crystal & space group & theory & formation energy [eV/atom] \\
\hline
Cs2CaTeS & Ima2 & DFT (LDA) & -1.42 \\
Zr2NbRh & P4/mmm & DFT-r2SCAN & -0.41 \\